{"formula": "PdSmAs", "sg": "P63mc", "xc": "r2SCAN", "interband ε2 (3 eV)": 10, "interband ε2 (5 eV)": 8.6}
{"formula": "Ga2PdMgSr", "sg": "Imm2", "xc": "r2SCAN", "interband ε2 (0.5 eV)": 46, "interband ε2 (0.75 eV)": 34, "interband ε2 (1 eV)": 25, "interband ε2 (1.25 eV)": 27, "interband ε2 (1.5 eV)": 26, "interband ε2 (2 eV)": 17}
{"formula": "ZrAu6Zn", "sg": "C2/m", "xc": "r2SCAN", "interband ε2 (3 eV)": 16, "interband ε2 (5 eV)": 7.2}
{"formula": "SrAg2Zn3", "sg": "P6/mmm", "xc": "r2SCAN", "interband ε2 (3 eV)": 6.1, "interband ε2 (5 eV)": 5.3}
{"formula": "PtPd4Sr", "sg": "Cmmm", "xc": "r2SCAN", "interband ε2 (3 eV)": 9.6, "interband ε2 (5 eV)": 4.3}
{"formula": "NbZrGeC", "sg": "P-3m1", "xc": "r2SCAN", "interband ε2 (0.5 eV)": 56, "interband ε2 (0.75 eV)": 43, "interband ε2 (1 eV)": 37, "interband ε2 (1.25 eV)": 22, "interband ε2 (1.5 eV)": 21, "interband ε2 (2 eV)": 20}
{"formula": "Mg2YCa", "sg": "P4/mmm", "xc": "r2SCAN", "interband ε2 (3 eV)": 11, "interband ε2 (5 eV)": 3.3}
{"formula": "ScZr2Mn", "sg": "I4/mmm", "xc": "r2SCAN", "interband ε2 (3 eV)": 11, "interband ε2 (5 eV)": 6.2}
{"formula": "Ni3Sn-type Al3La", "xc": "r2SCAN", "interband ε2 (3 eV)": 14, "interband ε2 (5 eV)": 9.5}
{"formula": "MoW4Ta", "sg": "P21/m", "xc": "r2SCAN", "interband ε2 (0.5 eV)": 43, "interband ε2 (0.75 eV)": 22, "interband ε2 (1 eV)": 33, "interband ε2 (1.25 eV)": 33, "interband ε2 (1.5 eV)": 31, "interband ε2 (2 eV)": 22}
{"formula": "InIrLa2C", "sg": "P4/mmm", "xc": "r2SCAN", "interband ε2 (0.5 eV)": 59, "interband ε2 (0.75 eV)": 35, "interband ε2 (1 eV)": 24, "interband ε2 (1.25 eV)": 20, "interband ε2 (1.5 eV)": 22, "interband ε2 (2 eV)": 15}
{"formula": "Pt2BaSi", "sg": "Pnma", "xc": "r2SCAN", "interband ε2 (0.5 eV)": 44, "interband ε2 (0.75 eV)": 28, "interband ε2 (1 eV)": 23, "interband ε2 (1.25 eV)": 21, "interband ε2 (1.5 eV)": 23, "interband ε2 (2 eV)": 15}